Computed values

1. Fe4 Se1 Te3 [Amm2]: PBE+D3(BJ) length of lattice vector a 3.576 angstrom, unit-cell parameter b 7.144 angstrom, c lattice constant 12.32 angstrom, volumetric mass density 7.226 g/cm3, mean nearest-neighbour distance 2.471 angstrom, average spacing between neighboring layers 6.163 angstrom
2. Bi1 Sb1 Se2 Te1 [C2/m]: PBE+D3(BJ) length of lattice vector a 19.36 angstrom, unit-cell parameter b 4.167 angstrom, c lattice constant 7.235 angstrom, volumetric mass density 7.067 g/cm3, mean nearest-neighbour distance 2.887 angstrom, β (conventional cell) 97.07 °
3. copper zinc oxide (CuZnO2) [P3m1]: DFT (PBEsol) length of lattice vector a 3.183 angstrom, c lattice constant 5.254 angstrom
4. lead mercury sulfide (PbHgS2) [R3m]: r2SCAN meta-GGA length of lattice vector a 4.104 angstrom, c lattice constant 22.60 angstrom, volumetric mass density 7.133 g/cm3, mean nearest-neighbour distance 2.617 angstrom, min. internuclear distance 2.542 angstrom
5. silver indium diselenide (AgInSe2) [P4/nmm]: DFT (PBEsol) length of lattice vector a 3.923 angstrom, c lattice constant 11.37 angstrom, volumetric mass density 7.223 g/cm3, mean nearest-neighbour distance 2.731 angstrom, min. internuclear distance 2.681 angstrom; vs experimental value: AgInSe2 (chalcopyrite, I-42d): density 5.8 g/cm³
6. tungsten molybdenum oxide (W3MoO12) [P4]: DFT (PBEsol) length of lattice vector a 5.239 angstrom, c lattice constant 7.882 angstrom
7. In2 Se1 Te1 [R3m], Sb incorporated on the Se sublattice (SbSe), site fraction 1/7: PBE+D3(BJ) length of lattice vector a 4.218 angstrom, c lattice constant 25.34 angstrom, mean dopant-site bond length (CN = 3) 2.824 angstrom, relative change in mean atomic volume 0.647 %
8. YSc4N5 [R-3m], Si substituting for N (site 2 of 3), 1 in 15: DFT (PBE) length of lattice vector a 3.301 angstrom, c lattice constant 40.22 angstrom, mean dopant-site bond length (CN = 6) 2.518 angstrom, relative change in mean atomic volume 4.454 %